Calculated properties

r²SCAN gives LaZrCo (P4/nmm) a colour CIELAB (L*) of 78, a colour CIELAB (a*) of 4, a colour CIELAB (b*) of -4 and a colour CIELAB (C*) of 6. r²SCAN predicts that the Zr-Ti-Nb compound ZrTi$_2$Nb (Pmma, orthorhombic) has a colour CIELAB (L*) of 81, a colour CIELAB (a*) of 2, a colour CIELAB (b*) of 4 and a colour CIELAB (C*) of 5.